First-principles data

Crystal; Symmetry; System; Theory; Remark; Result
delafossite CuInO2; R-3m; +3.6% shear strain between [11-20] and [1-100]; LDA; -; "E_strain 2.823 meV per atom; shear stress component 1.868 GPa"
SrCaBi4O8; Cm; +2.4% biaxial strain in the (100) plane; r2SCAN+D3(BJ); -; "E_strain 5.819 meV per atom; mean biaxial stress (tension positive) 2.182 GPa"
AlB₃N₄; Cm; +1.6% strain along [100], no Poisson relaxation; GFN1-xTB (tight binding); doubtful: it relaxed to a cell whose proportions differ from the given one's by over 8%; "E_strain 0.589 meV per atom; axial stress under uniaxial loading (tensile positive) 1.204 GPa"
BiSbO₃; Pna2₁; ε_[100] = +3%, uniaxial; SevenNet-0 (machine-learned potential); -; "E_strain 2.147 meV per atom; axial stress under uniaxial loading (tensile positive) 1.245 GPa"
wurtzite CdS; P6₃mc; -2.25% strain along [11̄00], no Poisson relaxation; GGA-PBEsol; -; "E_strain 3.808 meV per atom; axial stress under uniaxial loading (tensile positive) -1.981 GPa"
InGaS₂Se; Cm; +2.25% (001) biaxial strain, out-of-plane dimension fixed; MACE-MPA-0 (machine-learned potential); -; "E_strain 5.434 meV per atom; mean biaxial stress (tension positive) 1.393 GPa"
RbCdCl₃; P6₃/mmc; (101̄0) biaxial strain, ε = -1.5%; r²SCAN; -; "E_strain 1.589 meV per atom; mean biaxial stress (tension positive) -0.601 GPa"
Sr₂ScO₃Cl; P4/nmm; ε_[110] = +1.5%, uniaxial; GGA-PBEsol; -; "E_strain 1.815 meV per atom; axial stress under uniaxial loading (tensile positive) 2.354 GPa"
K₂Ba₂BiSb; P4̄m2; -2.25% (100) biaxial strain, out-of-plane dimension fixed; CHGNet 0.3.0+D3(BJ) (machine-learned potential); -; "E_strain 6.350 meV per atom; mean biaxial stress (tension positive) -1.075 GPa"
SnSi₅; I4̄m2; +3% strain along [001], no Poisson relaxation; GFN1-xTB (tight binding); -; "E_strain 7.689 meV per atom; axial stress under uniaxial loading (tensile positive) 3.437 GPa"
ScInGa₂N₄; P2/m; ε_[001] = +1%, uniaxial; PET-MAD-S 1.6+D3(BJ) (machine-learned potential); -; "E_strain 1.093 meV per atom; axial stress under uniaxial loading (tensile positive) 3.170 GPa"
SiGe7; P-4m2; -1% uniaxial strain along [110]; r²SCAN; -; "E_strain 0.761 meV per atom; axial stress under uniaxial loading (tensile positive) -1.081 GPa"